Compound & Symmetry & System & Theory & Remark & Result & measured \\
\hline
tetragonal CoNiRh$_{6}$ & P4/mmm, No. 123 & 1 + 1 superlattice & TM & - & net magnetization 0.6 μ_B/atom & - \\
Mo2NiPt & P2/m & 4 + 4 superlattice & r²SCAN & - & volume per atom 14 Å³/atom & - \\
monoclinic PRuS & P2$_{1}$/c, No. 14 & - & HSEsol & - & calculated E$_{g}$ 1.3 eV & - \\
MoAs2 & C2/m & - & mBEEF & - & N(E) within ~0.4 eV of E$_{F}$ 0.360 states/eV per atom & - \\
orthorhombic CoCu$_{2}$Ni & Imm2, No. 44 & - & PBEsol & - & N(E) within ~0.4 eV of E$_{F}$ 1.027 states/eV per atom; DOS spin polarization near E$_{F}$ -59.41 %; largest on-site spin moment 1.540 Bohr magnetons & - \\
monoclinic AgAuPdSe & C2/m, No. 12 & 2 + 2 superlattice & PET-OMAD-S (machine-learned potential) & - & ΔE$_{f}$ 0.0 eV atom⁻¹ & - \\
orthorhombic GeIr$_{2}$Sn & Pbcm, No. 57 & 2 + 2 superlattice & r²SCAN & - & mean bond length at the Ge site for 6-fold coordination 2.504 angstrom & - \\
monoclinic Bi$_{4}$Cs$_{3}$RbSn$_{4}$ & Cm, No. 8 & - & MACE-MPA-0 (machine-learned potential) & - & volume per atom 43 Å³/atom & - \\
orthorhombic Fe$_{2}$Ni$_{2}$TaZn & Imm2, No. 44 & 1 + 1 superlattice & LDA & doubtful & compression modulus 258 GPa & - \\
ordered AgInSe₀.₅S₀.₅Te & R3m, No. 160 & 2 + 2 superlattice & MACE-MPA-0 (machine-learned potential) & - & volume per atom 31 Å³/atom & - \\
tetragonal CdMg$_{4}$Ti$_{2}$Zn & P4/mmm, No. 123 & 2 + 2 superlattice & PBEsol & - & volume per atom 18 Å³/atom & - \\
MnFeW2P4 & P-3m1 & 1 + 1 superlattice & PBEsol+SOC & - & net magnetization 0.2 μ_B/atom & - \\
orthorhombic SeTeZr$_{2}$ & Pmc2$_{1}$, No. 26 & - & vdW-DF-cx & doubtful: it includes the strain energy of another functional's geometry & ΔE$_{f}$ -1.1 eV atom⁻¹ & - \\
rhombohedral NbSSe & R3m, No. 160 & 4 + 4 superlattice & vdW-DF3-opt1 & - & N(E) within ~0.4 eV of E$_{F}$ 0.730 states/eV per atom & - \\
Zn2TeSe & I-42d & - & MS0 & doubtful: it includes the strain energy of another functional's geometry & ΔE$_{f}$ -0.6 eV atom⁻¹ & - \\
orthorhombic CdHgMgSe$_{4}$Zn & Pmm2, No. 25 & 1 + 1 superlattice & PET-OMAD-S (machine-learned potential) & - & compression modulus 52 GPa & - \\
hexagonal CoFe$_{2}$Pt & P-6m2, No. 187 & - & PBEsol & - & N(E) within ~0.4 eV of E$_{F}$ 1.075 states/eV per atom; DOS spin polarization near E$_{F}$ -55.66 %; largest on-site spin moment 2.732 Bohr magnetons & - \\
hexagonal NbS & P-6m2, No. 187 & - & SOGGA & - & ΔE$_{f}$ -1.1 eV atom⁻¹ & - \\
monoclinic AgAlCuGaSe$_{2}$Te$_{2}$ & C2, No. 5 & 1 + 1 superlattice & PET-OMat-S+D3(BJ) (machine-learned potential) & - & volume per atom 26 Å³/atom & - \\
rhombohedral AlCa$_{2}$La$_{2}$Zn$_{2}$ & R-3m, No. 166 & 2 + 2 superlattice & r2SCAN+SOC & doubtful: it includes the strain energy of another functional's geometry & ΔE$_{f}$ -0.2 eV atom⁻¹ & - \\
rhombohedral NbTa$_{2}$W$_{3}$ & R-3m, No. 166 & - & HSE06 & - & volume per atom 17 Å³/atom & - \\
AgInSeS & R3m & 1 + 1 superlattice & WC & - & compression modulus 78 GPa & - \\
tetragonal CNO$_{2}$Ti$_{4}$ & P4/mmm, No. 123 & 2 + 2 superlattice & HSE06 & doubtful: it includes the strain energy of another functional's geometry & ΔE$_{f}$ -2.0 eV atom⁻¹ & - \\
orthorhombic FeO$_{2}$Sr & Cmcm, No. 63 & - & r2SCAN+rVV10 & doubtful: it includes the strain energy of another functional's geometry & ΔE$_{f}$ -2.2 eV atom⁻¹ & - \\
rhombohedral LiSe$_{2}$Sm & R-3m, No. 166 & - & PBEsol & - & ΔE$_{f}$ -1.5 eV atom⁻¹ & - \\
tetragonal InP & P4$_{2}$/mnm, No. 136 & - & SCAN+rVV10 & - & direction-averaged hole mass m$_{h}$ (harmonic mean) 0.219 mₑ & InP (sphalerite, F-43m): hole mass 0.4 m_e \\
MgAgHf2Zr2Pd2 & P4mm & 2 + 2 superlattice & r²SCAN & - & calculated density 9.443 g/cm^3; average nearest-neighbor distance 2.853 angstrom; cell length a 3.327 angstrom; cell parameter along the c axis 28.10 angstrom; mean bond length at the Mg site for 13-fold coordination 3.111 angstrom; mean bond length at the Ag site for 13-fold coordination 3.039 angstrom & - \\
monoclinic Ba$_{2}$MgSe$_{4}$Sr & P2/m, No. 10 & - & r²SCAN & - & ΔE$_{f}$ -2.0 eV atom⁻¹ & - \\
Zr3Ta3Ir2 & R32 & - & r²SCAN & - & N(E) within ~0.4 eV of E$_{F}$ 0.770 states/eV per atom & - \\
hexagonal B$_{4}$NbTa & P6/mmm, No. 191 & 1 + 1 superlattice & WC+SOC & - & N(E) within ~0.4 eV of E$_{F}$ 0.332 states/eV per atom & - \\
Zn2SeS & P-4m2 & 3 + 3 superlattice & LDA & - & direction-averaged hole mass m$_{h}$ (harmonic mean) 0.277 mₑ & - \\
tetragonal CMgZn & P4/mmm, No. 123 & 2 + 2 superlattice & PET-OMat-S (machine-learned potential) & - & volume per atom 13 Å³/atom & - \\